Simulation summary

At the r2SCAN level, tetragonal BaSrTi2N4 [P4mm, No. 99] shows an electron effective mass in the ab plane of 0.22 m_e.
At the r2SCAN+rVV10 level, SrPdBi2 [P4/nmm] shows an average Sr Bader charge of 1.37 e, an average Pd Bader charge of -0.61 e and an average Bi Bader charge of -0.38 e.
According to r2SCAN+rVV10, EuGeBr4 [C2] has a magnetic moment on the europium atom of 6.88 Bohr magnetons.
At the r2SCAN level, the 193Ir Mössbauer effect in tetragonal ordered Zr0.25Ti0.75Ir [P4/mmm, No. 123] shows an Ir IS vs. Ir metal of 1.24 mm/s.
At the r2SCAN+rVV10 level, Hg2SiS4 [I-42m] shows an electron DOS effective mass of 0.22 m_e, an effective DOS Nc (T = 300 K) of 2.6e+18 cm⁻³, an energy separation between the two lowest conduction bands of 2.61 eV, a hole effective mass of 0.88 m_e, a hole DOS mass mdh of 1.7 m_e and a valence-band effective DOS at 300 K of 5.4e+19 cm⁻³.
According to r2SCAN, tetragonal Ca2Rh3PtSb4 [P-4m2, No. 115] has an atomic volume of 21.6 Å3/atom.
According to r2SCAN, tetragonal Sc2InSn2 [P4/mbm, No. 127] has an average Sc Bader charge of 1.44 e, an average In Bader charge of -0.32 e and an average Sn Bader charge of -1.28 e.
According to r2SCAN, hexagonal TiNb2AlB8 [P6/mmm, No. 191] (remark: metallic, and in good metals electrons carry most of the heat) has a B/G ratio of 1.31, a longitudinal sound velocity of 9.69 km s⁻¹, a vt of 5.96 km s⁻¹, an average speed of sound of 6.58 km s⁻¹, a θ_Debye of 946 K and a κ_min of 2.8 W m⁻¹ K⁻¹.
According to r2SCAN, monoclinic Sr4Ag5Zn2 [P2/m, No. 10] has a mean Sr Bader volume of 21.2 Å^3, a mean Ag Bader volume of 31.9 Å^3 and a mean Zn Bader volume of 25.7 Å^3.
At the r2SCAN level, rhombohedral LiPbF3 [R3c, No. 161] shows an E_form of -2.79 eV per atom.
At the r2SCAN level, hexagonal MgAgIn [P-62m, No. 189] shows an atomic volume of 20.3 Å3/atom.
According to r2SCAN+U+rVV10 shifted to the HSE06 gap, triclinic NaMo6Br13 [P-1, No. 2] has a refractive index (589 nm, 34° from c) of 2.65, a refractive index n at 19° from [010] (λ = 589 nm) of 2.66 and an index of refraction at 53° to the a-axis for a wavelength of 589 nm of 2.71.